Simulation summary

| formula | case | theory | remark | Ni 2p3/2 core-level shift with respect to the substrate line [eV] | Ni 2p3/2 initial-state shift vs. the substrate line [eV] | final-state contribution to the Ni 2p3/2 core-level shift relative to the substrate peak [eV] |
|---|---|---|---|---|---|---|
| bare NiSi(010), in the setting Pnma, whose b is the shortest axis | surface Ni atom (bonded to 4 Si, and to C and Zn of the adsorbate; 0.3 Å above the adsorbate-free surface's top heavy atom) beside intact adsorbed ZnEt2, coverage 0.44 per nm² | r2SCAN ΔSCF on r2SCAN+rVV10 geometries | its lab check passed, but had no case like this; the thin slab distorts; the surface is metastable, as it has a lower form; at best metastable, as a reacted form is lower | -0.66 | -0.60 | -0.06 |